Calculated properties

## orthorhombic AlCo2La2C in Immm, #71
DFT (r2SCAN) results
magnetization M: 0.0 Bohr magnetons per atom